[r2SCAN] amorphous InGaZnO4, Ga atom (bonded to 4 O; 3.87 Å from the defect) at an O vacancy (charge 0; the missing O was bonded to 1 In, 1 Ga and 2 Zn; nearest metals In at 1.7 Å, Zn at 1.9 Å, Zn at 2.1 Å, Ga at 2.6 Å and In at 3.3 Å) (remark: not checked against measurements; a learned potential made the glass; with the core hole its sign may differ): Ga 1s binding energy shift without final-state effects, relative to the Ga average in the defect-free film = 0.79 eV, initial-state gallium 1s core-electron binding energy minus that of the same atom without the defect = 0.06 eV